DFT results

HSE06 hybrid DFT gives Al<sub>5</sub>Bi<sub>2</sub>AsSe<sub>3</sub> (Pmm2) a density of 4.624 g/cm^3, an average distance from each atom to its closest neighbor of 2.457 Å, a lattice parameter along the a axis of 4.137 Å, a lattice parameter b of 12.51 Å, a unit cell dimension c of 6.003 Å and a mean As–neighbor distance (4 nearest neighbors) of 2.485 Å.
vdW-DF3-opt2 predicts that TiRh<sub>5</sub> intermetallic (Cmmm) (at 5 GPa) has a volume of 13.7 Å³/atom.
HSE06 hybrid DFT predicts that ZnAlSbTe (R3m) has a volume of 29.2 Å³/atom.
GGA-PBEsol predicts that La<sub>3</sub>RuZn<sub>2</sub> intermetallic (P4/mmm) has a volume of 24.0 Å³/atom.
r2SCAN meta-GGA gives MgYAu2 (P63/mmc) a room-temperature resistivity of 23.2 uOhm cm.
DFT-LDA gives LiZnPtSn intermetallic (F-43m) a lowest zone-center optical phonon frequency (negative if imaginary) of 123.2 1/cm.
HSE06 hybrid DFT predicts that Ga<sub>2</sub>SiSe (I-42d) (on the lattice of Ga2SiTe) has a theoretical smallest valence-to-conduction band gap at the same k-point of 1.182 eV.
BEEF-vdW predicts that bcc tantalum metal (+2% uniaxial strain along [001], other dimensions held) has an in-plane ρ<sub>0</sub> × λ (⊥ c) of 4.374 10⁻¹⁶ Ω m², a ρλ product along [001] of 4.593 10⁻¹⁶ Ω m², an energy relative to the unstrained structure of 5.206 meV atom⁻¹ and a uniaxial stress (tension positive) of 4.753 GPa.